Calculated properties

(3 NH2 + 1 NH3) per 4 top Al atoms on AlN(0001), reaction N-H* + Hf(MeCp)2Me2 → N-Hf(MeCp)2Me* + CH4 (with that N pulled off the surface in the product's settled form, so that the unit has no bond to the surface; Hf(MeCp)2Me2 = dimethylbis(methylcyclopentadienyl)hafnium), 1.00 nm² surface unit cell by rev-vdW-DF2//r²SCAN+rVV10 (remark: not checked against measurements; a product has no bond to the surface, and might desorb; the polar slab has an unscreened field) => E(adsorbed products) − E(separated reactants) -0.06 eV, reaction energy from the separated reactants to the separated products 0.17 eV, reaction energy from the separated reactants to the separated products, with the surface annealed -0.09 eV, E_des of the gaseous product 0.23 eV
model of the native oxide film on cobalt, wurtzite CoO(0001) with bridging OH at a surface density of 5.7 nm⁻², reaction Ru(dmbd)(CO)3 → C9H9O3Ru* + H* (by C-H scission; Ru(dmbd)(CO)3 = tricarbonyl(2,3-dimethylbutadiene)ruthenium), 1.40 nm² surface unit cell by r²SCAN+rVV10 (remark: not checked against measurements) => E(adsorbed products) − E(separated reactants) -0.16 eV
cyclo[C(CHCH3)CHCHCHCH]_ads → cyclo[C(CHCH2)CHCHCHCH]_ads + H_ads at the rhodium (211) surface by rev-vdW-DF2 (remark: not checked against measurements) => reaction energy E_rxn, non-interacting separate adsorbates -0.35 eV
C2H5* dissociation to C2H4* + H* over Si-terminated TiSi(210) (lattice constants b < c < a) by r²SCAN+rVV10//rev-vdW-DF2 (remark: not checked against measurements) => reaction energy E_rxn, non-interacting separate adsorbates 0.32 eV
Sc(C2H4)Cl2* → ScCl2* + C2H4* on Al/Sc-terminated Al3Sc(111) by rev-vdW-DF2 (remark: this method puts whole depositions too far uphill) => reaction energy E_rxn, non-interacting separate adsorbates -0.10 eV
reaction Ru(acac)(CO)* → Ru(acac)* + CO* on Al-terminated RuAl(100), acac: acetylacetonate by r²SCAN+rVV10//rev-vdW-DF2 (remark: this method puts whole depositions too far uphill) => reaction energy E_rxn, non-interacting separate adsorbates 1.76 eV
SiH2F(ads) → SiHF(ads) + H(ads) on the Ir(111) surface by rev-vdW-DF2 (remark: not checked against measurements) => reaction energy E_rxn, non-interacting separate adsorbates -1.12 eV
amorphous SiO2 with 4.1 OH/nm², reaction O-H* + HfCp(NMe2)3 → O-Hf(C5H5)(NMe2)2* + HNMe2 (HfCp(NMe2)3 = (cyclopentadienyl)tris(dimethylamido)hafnium) at a full inhibitor layer of benzotriazole (bound by benzotriazole + OH* → C6H4N3* + H2O; 2.1 per nm²), 1.45 nm² surface unit cell by r²SCAN+rVV10 (remark: not checked against measurements; one patch of a glass that a learned potential made; the slab has a lower form) => E(adsorbed products) − E(separated reactants) -1.78 eV, reaction energy from the separated reactants to the separated products -1.38 eV
Co(CH2CHCH2)(CO)2* dissociation to Co(CH2CHCH2)(CO)* + CO* on CoSi2(111)-Si by rev-vdW-DF2 (remark: this method puts whole depositions too far uphill) => reaction energy E_rxn, non-interacting separate adsorbates -1.14 eV
*COOH → *CO2 + *H on TaSi2(10-12) (Si-terminated) by RPBE//rev-vdW-DF2 (remark: not checked against measurements; the surface itself rearranges) => reaction energy E_rxn, non-interacting separate adsorbates 0.07 eV
the reaction Ta(N(CH3)2)2* → Ta(N(CH3)2)* + N(CH3)2* on Al-terminated Al3Ta(110) by rev-vdW-DF2 (remark: this method puts whole depositions too far uphill) => reaction energy E_rxn, non-interacting separate adsorbates 0.36 eV
bond scission in SiIN(CH3)2* giving N(CH3)2* and SiI* on C49-TiSi2(021) terminated by Si atoms (lattice constants a < c < b) by rev-vdW-DF2 (remark: not checked against measurements) => reaction energy E_rxn, non-interacting separate adsorbates -0.43 eV
reaction step from MoCl4* and Si(CH3)3* to MoCl3* and SiCl(CH3)3* on the Mo(110) facet by rev-vdW-DF2 (remark: this method puts whole depositions too far uphill) => reaction energy E_rxn, non-interacting separate adsorbates 1.86 eV
amorphous TiO2 with 4.1 OH/nm², reaction O-H* + Hf(OtBu)4 → O-Hf(OtBu)3* + tBuOH (Hf(OtBu)4 = tetrakis(tert-butoxo)hafnium), 1.46 nm² surface unit cell by optB88-vdW//r²SCAN+rVV10 (remark: not checked against measurements; one patch of a glass that a learned potential made; the path is probably at a poor site) => E(adsorbed products) − E(separated reactants) -2.22 eV, reaction energy from the separated reactants to the separated products -1.33 eV, reaction energy from the separated reactants to the separated products, with the surface annealed -1.44 eV, E_des of the gaseous product 0.89 eV
AlH(CH3)2Br* → AlH(CH3)Br* + CH3* on Al-terminated γ-TiAl(110) by RPBE//rev-vdW-DF2 (remark: this method puts whole depositions too far uphill; a bond is so stretched that an adsorbate may be little more than its pieces) => reaction energy E_rxn, non-interacting separate adsorbates -0.28 eV
clean (100) surface of TiN, reaction InCp → C5H4In* + H* (by C-H scission, on the surface's metal atoms; InCp = (cyclopentadienyl)indium), 1.16 nm² surface unit cell by rev-vdW-DF2//r²SCAN+rVV10 (remark: not checked against measurements; its electronic state is in doubt) => E(adsorbed products) − E(separated reactants) 0.35 eV
a-Si3N4 with 4.3 NH2/nm² and 4.3 NH/nm², reaction MoF6 → MoF5* + F* (opening one of the surface's Si-N bonds), 1.16 nm² surface unit cell by r²SCAN+rVV10 (remark: not checked against measurements; its edge-sharing tetrahedra may be unusually reactive; one patch of a glass that a learned potential made; the slab has a lower form) => E(adsorbed products) − E(separated reactants) -1.85 eV
cleavage of hydrogen from surface-bound CH2OH, with CHOH and H both staying adsorbed, on tetragonal WSi2(112) terminated by silicon by rev-vdW-DF2 (remark: not checked against measurements; the surface itself rearranges) => reaction energy E_rxn, non-interacting separate adsorbates 0.13 eV
amorphous HfO2 with 6.7 OH/nm², reaction O-[C5H13O2Si]* + Hf(NMe2)4 → O-Hf(NMe2)3* + [C5H13O2Si]NMe2* (Hf(NMe2)4 = tetrakis(dimethylamido)hafnium) at a full inhibitor layer of trimethoxy(propyl)silane (bound by Si(nPr)(OMe)3 + H* → SiC5H13O2* + CH4O; 2.5 per nm²), less one molecule per cell,, 1.19 nm² surface unit cell by HSE06-D3(BJ)//r²SCAN+rVV10 (remark: not checked against measurements; one patch of a glass that a learned potential made; other bonds change too) => E(adsorbed products) − E(separated reactants) -0.28 eV
Co(C2H4)Cl* → CoCl* + C2H4* on Al/Co-terminated CoAl(110) by optB88-vdW//rev-vdW-DF2 (remark: this method puts whole depositions too far uphill; the program warned about an electronic state) => reaction energy E_rxn, non-interacting separate adsorbates -0.40 eV
the reaction HI* + O* → OH* + I* on Ni-terminated δ-Ni2Si(100) (axes b < a < c) by optB88-vdW//rev-vdW-DF2 (remark: not checked against measurements) => reaction energy E_rxn, non-interacting separate adsorbates -1.56 eV
cyclo[C(C(C)(CH3))CHCC(C)CHCH](ads) + O(ads) → cyclo[C(C(C)(CH2))CHCC(C)CHCH](ads) + OH(ads) on Ru(10-11) by rev-vdW-DF2 (remark: not checked against measurements) => reaction energy E_rxn, non-interacting separate adsorbates 0.64 eV
the reaction Al(dmap)(CH3)2* → Al(CH3)2* + dmap* on Al/Ni-terminated NiAl(110), dmap: 1-dimethylamino-2-propoxide by r²SCAN+rVV10//rev-vdW-DF2 (remark: this method puts whole depositions too far uphill) => reaction energy E_rxn, non-interacting separate adsorbates 0.33 eV
otherwise H-covered 2×1 Si(001) under an in-plane strain of +3.0%, reaction Cl* + H* → HCl(g) (recombinative desorption; both atoms leave one Si atom) with both atoms from the first of two neighbouring top atoms that aren't dimerised (SiH-Cl and SiH-H), surface cell area 2.51 nm² by r²SCAN+rVV10 (remark: not checked against measurements) => reaction energy including product desorption 2.57 eV, reaction energy to the adsorbed products, before desorption 2.27 eV, desorption energy of the gas-phase product 0.31 eV
dissociation of Mo(HCl)(NH)Cl4* into Mo(NH)Cl4* and HCl* on Mo/N-terminated β-Mo2N(001) by optB88-vdW//rev-vdW-DF2 (remark: this method puts whole depositions too far uphill) => reaction energy E_rxn, non-interacting separate adsorbates -1.49 eV
amorphous Al2O3 with 7.2 OH/nm², reaction O-H* + MoO2Cl2 → O-MoO2Cl* + HCl at a full inhibitor layer of butyltrihydroxysilane (bound by Si(nBu)(OH)3 + OH* → SiC4H11O3* + H2O; 3.6 per nm²), less one molecule per cell,, 1.11 nm² surface unit cell by optB88-vdW//r²SCAN+rVV10 (remark: not checked against measurements; one patch of a glass that a learned potential made; the slab has a lower form) => E(adsorbed products) − E(separated reactants) -0.98 eV
Si22C22O33H66 model of organosilicate glass (SiCOH) with a methyl-to-silicon ratio of 1, reaction Si-O + HCl → Si-Cl + H-O of one molecule with one Si-O bond, at one 1.64 Å bond picked for a low transition state, with the attacked Si bonded to O at 1.62, O at 1.64, O at 1.65 and C at 1.84 Å, and the leaving O to 2 Si at an angle of 127° to the bond by r²SCAN on r²SCAN+rVV10 geometries (remark: the same calculation in r2SCAN+rVV10 missed its lab check on reaction energies; the glass is a bond-switching model) => E(product) − E(empty glass) − E(free molecule) 0.24 eV
decomposition of surface-bound cyclo[CH(SiCl3)CHCHCHCH] to surface cyclopentadienyl and surface SiCl3 on NiSi2(111) terminated by Si by RPBE//rev-vdW-DF2 (remark: not checked against measurements) => reaction energy E_rxn, non-interacting separate adsorbates -0.12 eV
W(110) (clean surface), reaction C2H5O* + H2O → EtOH + OH* at a full inhibitor layer of ethanol (bound by EtOH → C2H5O* + ½ H2; 6.7 per nm²), 1.48 nm² surface unit cell by optB88-vdW//r²SCAN+rVV10 (remark: r2SCAN+rVV10 missed its lab check on layers' densities and losses; the gaseous product is hardly bound there) => E(adsorbed products) − E(separated reactants) -0.42 eV
CH3C(O)O + O → CH2C(O)O + OH reaction with all species adsorbed on Ni(111) by RPBE//rev-vdW-DF2 (remark: not checked against measurements) => reaction energy E_rxn, non-interacting separate adsorbates 1.33 eV
hydrogenated amorphous silicon-carbon alloy (a-SiC:H) with 42 at.% H (model composition Si40C44H60), reaction Si-Si + H2 → Si-H + H-Si of one molecule with one Si-Si bond, at one 2.29 Å bond picked for a low transition state, with the attacked Si bonded to 2 C and 2 Si, and the leaving Si to 1 H, 2 C and 1 Si at angles of 94°, 107° and 116° to the bond by r²SCAN on r²SCAN+rVV10 geometries (remark: the same calculation in r2SCAN+rVV10 missed its lab check on reaction energies; the glass is a bond-switching model; other bonds change too) => E(product) − E(empty glass) − E(free molecule) 0.14 eV
CH3NC(CH3)N* dissociation to CH3CNCH3* + N* over the Ru/Si-terminated CsCl-type RuSi(110) slab by r²SCAN+rVV10//rev-vdW-DF2 (remark: not checked against measurements) => reaction energy E_rxn, non-interacting separate adsorbates 0.32 eV